CsAlO$_2$ (Fd-3m) / r2SCAN+rVV10 / crystallographic density D$_x$: 4.80 g/cm^3 / ΔE vs. competing phases: -167 meV atom⁻¹ / cohesive energy: 5.39 eV atom⁻¹